Crystal; Symmetry; System; Theory; Remark; E_surf [J/m²]
Ge4SeTe3; P2/c; (110) surface, 10.4 Å film; BEEF-vdW; doubtful: it includes the strain energy of another functional's geometry; 0.19
In4AlP5; I-4m2; (100) surface, 8.2 Å film; PBEsol; -; 0.72
hafnium vanadium oxide HfVO₄; P2/c; (010) facet, 5.1-Å-thick slab; LDA+SOC; doubtful: it includes the strain energy of another functional's geometry; 1.06
Nb₅Mo intermetallic; Cmmm; (010) facet, 20.5-Å-thick slab; r2SCAN; doubtful: it includes the strain energy of another functional's geometry; 2.23
MgAgBi intermetallic; F4̄3m; (110) facet, 7.0-Å-thick slab; LDA; doubtful: it includes the strain energy of another functional's geometry; 0.70
tantalum niobium carbide TaNbC₂; P4/nmm; (100) facet, 9.4-Å-thick slab; r2SCAN; -; 3.27
monoclinic La₂MnNiO₆; -; (010) facet, 5.4-Å-thick slab; PBEsol; -; 1.25
rubidium scandium telluride RbScTe₂; R3̄m; (112̄0) facet, 4.3-Å-thick slab; HISS; doubtful: it includes the strain energy of another functional's geometry; 0.24
indium aluminum phosphide In₂AlP₃; Cmc2₁; (110) facet, 11.9-Å-thick slab; PBEsol; -; 0.67
calcium vanadium germanide CaVGe₃; P6₃/mmc; (101̄0) facet, 10.6-Å-thick slab; HSE06; doubtful: it includes the strain energy of another functional's geometry; 0.92
Zr₈Au intermetallic; I4/mmm; (001) facet, 4.2-Å-thick slab; r2SCAN; -; 1.45
V₅MoMn₄ intermetallic; P4/mmm; (110) facet, 8.1-Å-thick slab; r2SCAN+rVV10; -; 3.52
lanthanum yttrium selenide LaY₄Se₅; R3̄m; (112̄0) facet, 6.1-Å-thick slab; r2SCAN+D3(BJ); -; 1.12
W₅Mo₇ intermetallic; C2/m; (100) facet, 20.0-Å-thick slab; r2SCAN+SOC; doubtful: it includes the strain energy of another functional's geometry; 3.27
yttrium cobalt bromide Y₆CoBr₁₀; P1̄; (001) facet, 8.4-Å-thick slab; PBEsol; -; 0.09
NaCl-type uranium antimonide; -; (001) facet, 12.2-Å-thick slab; LDA; -; 0.87
BaCuSn3; I4mm; (100) surface, 4.9 Å film; PBEsol; -; 0.61
InGa₃N₃As; Cm; (010) facet, 8.7-Å-thick slab; HSE06; doubtful: it includes the strain energy of another functional's geometry; 0.39
WB₂ (tungsten diboride); R3̄m; (112̄0) facet, 6.0-Å-thick slab; HSE06; doubtful: it includes the strain energy of another functional's geometry; 3.17
Ga₄Al₂AsSb₅; C2; (100) facet, 12.8-Å-thick slab; PBEsol; -; 0.60
Nb4GaC2P; P-6m2; (11-20) surface, 4.8 Å film; HSE06; doubtful: it includes the strain energy of another functional's geometry; 2.59
HfWTi2O8; Cmmm; (010) surface, 10.0 Å film; HSE06; doubtful: it includes the strain energy of another functional's geometry; 0.54
Hf2N; P-3m1; (10-10) surface, 13.9 Å film; MACE-MPA-0 (machine-learned potential); -; 2.02
Nb8In; I4/mmm; (100) surface, 9.8 Å film; PET-OMAD-S (machine-learned potential); -; 2.48
La2Pd6Zn; P-3m1; (10-10) surface, 9.9 Å film; rev-vdW-DF2; doubtful: it includes the strain energy of another functional's geometry; 1.52
scandium selenide Sc₂Se; Pnma; (100) facet, 3.6-Å-thick slab; HSE12; doubtful: it includes the strain energy of another functional's geometry; 0.90
Ti2MoCu; Fm-3m; (110) surface, 4.3 Å film; r2SCAN; -; 2.17
Ti₂W intermetallic; P2₁/m; (010) facet, 6.7-Å-thick slab; r2SCAN+SOC; doubtful: it includes the strain energy of another functional's geometry; 2.32
TiTcCoSn intermetallic; F4̄3m; (110) facet, 4.3-Å-thick slab; MACE-MPA-0 (machine-learned potential); -; 1.66
Ti2Rh; I4/mmm; (001) surface, 4.8 Å film; PBEsol; -; 2.72
Cd₂OSe; Cmc2₁; (100) facet, 3.7-Å-thick slab; HSE06; doubtful: it includes the strain energy of another functional's geometry; 0.25
MnP-type nickel germanide; -; (110) facet, 4.3-Å-thick slab; r2SCAN; doubtful: it includes the strain energy of another functional's geometry; 1.49